{"formula": "Pt2Hf2Ca", "sg": "I4/mmm", "case": "(001) facet", "xc": "r²SCAN", "work function Φ [eV]": 1.91}
{"formula": "Pt2SrBa2", "sg": "R-3", "case": "(10-11) facet", "xc": "r²SCAN", "work function Φ [eV]": 2.43}
{"formula": "BiGa4Ir5", "sg": "P4/mmm", "case": "(001) facet", "xc": "r²SCAN", "work function Φ [eV]": 4.11}
{"formula": "Al3Ru2La2", "sg": "I213", "case": "(100) facet", "xc": "r²SCAN", "work function Φ [eV]": 2.49}
{"formula": "Ir2KSi2", "sg": "I4/mmm", "case": "(001) facet", "xc": "r²SCAN", "work function Φ [eV]": 1.42}
{"formula": "NiAcGe2", "sg": "Pmmn", "case": "(012) facet, no spin", "xc": "r²SCAN", "work function Φ [eV]": 4.24}
{"formula": "Ta3Zr2Si4", "sg": "P21/c", "case": "(100) facet", "xc": "r²SCAN+rVV10", "work function Φ [eV]": 4.73}
{"formula": "Pt2LaSi2", "sg": "P4/nmm", "case": "(100) facet", "xc": "r²SCAN", "work function Φ [eV]": 3.98}
{"formula": "Pd2LaSi", "sg": "Pnma", "case": "(211) facet", "xc": "r²SCAN", "work function Φ [eV]": 3.48}
{"formula": "KPt2P2", "sg": "C2/m", "case": "(111) surface", "xc": "r²SCAN", "work function Φ [eV]": 4.05}
{"formula": "TaBaSe3", "sg": "P63/mmc", "case": "(11-20) facet", "xc": "GGA-PBE", "work function Φ [eV]": 3.91}
{"formula": "LiCs4SiO4", "sg": "I-4", "case": "(130) facet", "xc": "GGA-PBE", "work function Φ [eV]": 1.50}